First-principles data

Experiment gives Mn2N (ξ-Fe2N type, Pbcn) an ordered moment of 1.4 μB (for Mn, 230 K, neutron diffraction). According to r²SCAN+rVV10, Mn₂N (dimanganese nitride) (P3̄1m) has a DOS within ~0.4 eV of E_F of 0.478 states/eV per atom, a spin polarization near E_F of -1.57 % and a largest atomic spin magnetic moment of 2.490 μB. According to r2SCAN, the (010) face of ordered In₀.₇₅Ga₀.₂₅P₀.₂₅As₀.₇₅ (Cm) (6.3 Å thick) has a valence band maximum below the vacuum level of 5.25 eV. According to PBEsol+D3(BJ), the (001) face of Sr₂SiO₄ (strontium orthosilicate) (Fddd) (6.4 Å thick) has an electron affinity χ of 2.00 eV. At the MACE-MPA-0 (machine-learned potential) level, the neutral Fe vacancy (V_Fe) in Ga₄Fe (Im3̄m) (25-site supercell, μ_Fe at the Fe-rich limit) shows an E_f of 1.91 eV. According to r2SCAN, the (11-20) surface of MgPbSSe (P-6m2) (10.0 Å film) has a γ_surf of 0.45 J/m². According to BEEF-vdW, RhPS (P2₁3) has a strong-absorption onset (α = 10 μm⁻¹) of 1.742 eV, a spectral reflectance at 589 nm of 53.63 %, a n(589 nm) of 5.360, an extinction coefficient k at 589 nm of 2.405, a n(193 nm) of 1.493 and an extinction coefficient k at 193 nm of 2.043. According to PBEsol, a slab model of the (100) surface of ordered Mn₂Ga₀.₅Al₀.₅ (~8 Å thick ({110} of the parent tetragonal lattice), outermost Al replaced by Si) (remark: doubtful) has a DOS within ~0.2 eV of E_F of 0.757 states/eV per atom, a spin polarization near E_F of -3.53 % and a largest atomic spin magnetic moment of 2.080 μB. According to HSE06, the (100) face of CdPdCa (Pnma) (10.8 Å thick) has a work function φ of 3.90 eV.